Q: What does PET-MAD-S 1.6 (machine-learned potential) give for a GaIn<sub>4</sub>AsSb<sub>4</sub>(010) slab (Imm2) (9.0 Å thick layer)?
A: The γ<sub>surf</sub> is 0.48 J/m2.

Task: estimate the HSE12s result for Mo<sub>In</sub> in hexagonal GaInO<sub>3</sub> (P6<sub>3</sub>/mmc) (1 of 6 replaced).
Answer: theoretical width of the largest electronic gap close to E<sub>F</sub> 1.893 eV, theoretical gap between the highest occupied and lowest unoccupied levels 1.288 eV, net spin magnetisation per cell 3 μB and maximum atom-resolved spin moment 2.608 μB
As measured, undoped GaInO3 (β-Ga2O3 type, C2/m) has a band gap of 3.3 eV (approximate).

Task: estimate the r2SCAN+SOC result for the (100) surface of LaTaGe (P4/nmm) (6.1 Å film) (remark: doubtful: it includes the strain energy of another functional's geometry).
Answer: γ<sub>surf</sub> 1.61 J/m2

Q: What does optPBE-vdW give for Bi<sub>Se</sub> (site 5 of 5) in Pt<sub>5</sub>S<sub>3</sub>Se<sub>5</sub>Te<sub>2</sub> (P3m1) (doped with 5% bismuth)?
A: The DOS near E<sub>F</sub> (about ±0.4 eV) is 0.306 states/eV per atom.

Q: What does DFT (r2SCAN) give for Zn<sub>Al</sub> in antiperovskite AlY<sub>3</sub>C (1 of 8 replaced)?
A: The a is 4.888 Å, the average distance from the dopant site to its 12 nearest neighbors is 3.455 Å and the ΔV<sub>atom</sub>/V<sub>atom</sub> is -0.001 %.

Task: estimate the r2SCAN+D3(BJ) result for In<sub>Mo</sub> (site 1 of 2) in Mo<sub>3</sub>TaSe<sub>6</sub>Te<sub>2</sub> (P-6m2) (1 of 12 replaced).
Answer: a 3.413 Å, cell parameter along the c axis 26.52 Å, average distance from the dopant site to its 6 nearest neighbors 2.675 Å and ΔV<sub>atom</sub>/V<sub>atom</sub> 2.103 %

Task: estimate the HISS result for Bi<sub>Se</sub> in ZnMgSeTe (R3m) (1 of 16 replaced).
Answer: theoretical width of the largest electronic gap close to E<sub>F</sub> 1.397 eV, theoretical gap between the highest occupied and lowest unoccupied levels 1.080 eV, net spin magnetisation per cell 1 μB and maximum atom-resolved spin moment 0.292 μB

Task: estimate the v2-sregTM result for a (10-10)-oriented surface of magnesium lanthanum palladium germanide (MgLaPd<sub>2</sub>Ge<sub>2</sub>) (P-3m1) (15.0 Å thick layer).
Answer: WF 4.41 eV

Q: What does HSE12s give for an ordered Sr<sub>0.5</sub>Ca<sub>1.5</sub>Ge(110) slab (Pmc2<sub>1</sub>) (8.5 Å thick layer)?
A: The ionization potential is 2.56 eV.

Task: estimate the LAK result for V<sub>La</sub><sup>×</sup> in magnesium lanthanum silicide (MgLa<sub>2</sub>Si<sub>2</sub>) (P4/mbm) (30-atom cell, chemical potentials of the pure elements) (remark: doubtful: it includes the strain energy of another functional's geometry).
Answer: formation enthalpy 4.22 eV

Q: What does PET-OMat-S (machine-learned potential) give for a (010)-oriented surface of lanthanum chromium sulfide (LaCrS<sub>3</sub>) (Pnma) (3.8 Å thick layer)?
A: The γ<sub>surf</sub> is 0.44 J/m2.

Task: estimate the hybrid DFT (HSE06) result for V<sub>O</sub><sup>×</sup> in strontium copper oxide (SrCu<sub>7</sub>O<sub>12</sub>) (Im-3) (calculated in a cell of 40 atoms).
Answer: DOS near E<sub>F</sub> (about ±0.4 eV) 0.247 states/eV per atom

Q: What does DFT (PBEsol) give for Ce<sub>4</sub>S<sub>5</sub>O<sub>3</sub> (P-43m) (remark: doubtful: the cell and its end members may not have kept one structure)?
A: The formation energy referenced to the Fm-3m phases of CeO<sub>2</sub> and CeS<sub>2</sub> is 374.5 meV atom⁻¹.

Q: What does WC give for the (100) surface of MgYSc (P4/nmm) (8.4 Å film)?
A: The WF is 2.48 eV.

Task: estimate the rVV10 result for a 2D sheet of lead manganese iodide (PbMn<sub>2</sub>I<sub>6</sub>) (C2/m) (number of layers: 2).
Answer: net magnetic moment μ 1.11 μB/atom

Q: What does r2SCAN+rVV10 give for Pb<sub>In</sub> (site 2 of 2) in yttrium scandium indium telluride (YSc<sub>2</sub>In<sub>3</sub>Te<sub>6</sub>) (C2/m) (1 of 9 replaced)?
A: The theoretical gap between the highest occupied and lowest unoccupied levels is 0.000 eV.